Crystal & Theory & Work of separation per unit area [J/m^2] & Smallest cross-interface atomic separation [Å] & Work function difference (CoSi minus IrO$_{2}$) [eV] \\
\hline
cobalt monosilicide (110) deposited on iridium oxide (100), coincidence cell 2 & r2SCAN+rVV10 & 3.73 & 1.68 & -1.02 \\